LAK on r2SCAN geometries predicts that a Zn atom (bonded to 5 O; to 4 O without the defect; 3.87 Å from the defect) at an O vacancy holding two H (charge 0; as two H on metals; the missing O was bonded to 2 Ga and 1 Zn; nearest metals Ga at 1.8 Å, Zn at 2.0 Å, Zn at 3.0 Å, Zn at 3.1 Å and Ga at 3.2 Å) in amorphous Ga-Zn oxide (Ga:Zn = 1:1) (remark: such values missed their lab check; a learned potential made the glass; includes a lasting rearrangement of the glass) has a ⁶⁷Zn C_Q of 29.5 MHz.
r2SCAN with semicore states predicts that a Zn atom (bonded to 4 O at 1.90 to 2.25 Å) in non-crystalline In-Zn oxide of metal composition In:Zn = 1:2 (defect-free, quenched sample 7) (remark: such values missed their lab check; a learned potential made the glass) has a ⁶⁷Zn C_Q of 39.5 MHz.
r2SCAN meta-GGA gives a Zn atom (bonded to 4 O; 3.89 Å from the defect) at an O vacancy (charge +2; the missing O was bonded to 2 In and 1 Zn; nearest metals Zn at 2.3 Å, In at 2.3 Å, In at 2.8 Å, In at 3.1 Å and In at 3.2 Å) in amorphous phase of In-Ga-Zn-O with 2:1:3 cation stoichiometry (remark: such values missed their lab check; a learned potential made the glass) a ⁶⁷Zn C_Q of 9.6 MHz and an EFG tensor asymmetry of 0.57.
LAK on r2SCAN geometries gives a Zn atom (bonded to 4 O at 1.98 to 2.04 Å) in non-crystalline In-Zn oxide of metal composition In:Zn = 1:3 (defect-free, quenched sample 5) (remark: such values missed their lab check; a learned potential made the glass; the sign means little, as η is near 1) a ⁶⁷Zn C_Q of -15.5 MHz.
LAK on r2SCAN geometries predicts that a Zn atom (bonded to 4 O; 3.10 Å from the defect) at interstitial H (charge -1; as H on metal; nearest metals Zn at 1.6 Å, Zn at 1.7 Å, Zn at 2.9 Å, Zn at 3.1 Å and Zn at 3.2 Å) in amorphous phase of In-Ga-Zn-O with 1:3:6 cation stoichiometry (remark: such values missed their lab check; a learned potential made the glass; usually not the lowest form at this charge; includes a lasting rearrangement of the glass) has a ⁶⁷Zn C_Q of 15.8 MHz.
LAK on r2SCAN geometries predicts that a Zn atom (bonded to 4 O; 2.51 Å from the defect) at an O vacancy (charge +2; the missing O was bonded to 1 Ga and 3 Zn; nearest metals Ga at 2.1 Å, Zn at 2.3 Å, Zn at 2.4 Å, Zn at 2.5 Å and Zn at 3.2 Å) in non-crystalline Ga-Zn oxide of metal composition Ga:Zn = 1:2 (remark: such values missed their lab check; a learned potential made the glass) has a ⁶⁷Zn C_Q of 25.2 MHz.
r2SCAN meta-GGA predicts that a Zn atom (bonded to 4 O; 2.45 Å from the defect) at interstitial H (charge +1; as a hydroxyl; nearest metals Zn at 2.4 Å, Zn at 2.4 Å, Zn at 2.5 Å, Zn at 2.5 Å and Zn at 2.7 Å) in non-crystalline Ga-Zn oxide of metal composition Ga:Zn = 1:5 (remark: such values missed their lab check; a learned potential made the glass) has a ⁶⁷Zn C_Q of -18.7 MHz and an EFG tensor asymmetry of 0.52.
LAK on r2SCAN geometries gives a Zn atom (bonded to 4 O at 1.88 to 2.03 Å) in non-crystalline In-Zn oxide of metal composition In:Zn = 1:5 (defect-free, quenched sample 4) (remark: such values missed their lab check; a learned potential made the glass) a ⁶⁷Zn C_Q of 17.1 MHz.
r2SCAN meta-GGA predicts that a Zn atom (bonded to 4 O; 2.98 Å from the defect) at interstitial H (charge -1; as H on metal; nearest metals Ga at 1.6 Å, Zn at 1.8 Å, Zn at 3.0 Å, Ga at 3.4 Å and Ga at 3.4 Å) in non-crystalline Ga-Zn oxide of metal composition Ga:Zn = 2:1 (remark: such values missed their lab check; a learned potential made the glass; usually not the lowest form at this charge) has a ⁶⁷Zn C_Q of 19.2 MHz and an EFG tensor asymmetry of 0.80.
r2SCAN meta-GGA gives a Zn atom (bonded to 5 O; to 4 O without the defect; 3.82 Å from the defect) at interstitial H (charge +1; as a hydroxyl; nearest metals In at 2.6 Å, In at 2.6 Å, In at 2.7 Å, Zn at 2.8 Å and Zn at 2.9 Å) in non-crystalline In-Zn oxide of metal composition In:Zn = 2:1 (remark: such values missed their lab check; a learned potential made the glass) a ⁶⁷Zn C_Q of -19.5 MHz and an EFG tensor asymmetry of 0.34.